YNi2Ge2 (I4/mmm): theory against experiment

Lattice constant c
- measured: 9.776 Å (ThCr2Si2 type)
- measured: 9.763 Å (CeAl2Ga2 type)
- calculated, r2SCAN meta-GGA: 9.737 Å
- calculated, GGA-PBE: 9.817 Å
- calculated, GGA-PBEsol: 9.686 Å

Lattice constant a
- measured: 4.042 Å (ThCr2Si2 type)
- measured: 4.043 Å (CeAl2Ga2 type)
- calculated, r2SCAN meta-GGA: 4.037 Å
- calculated, GGA-PBEsol: 4.012 Å
- calculated, GGA-PBE: 4.073 Å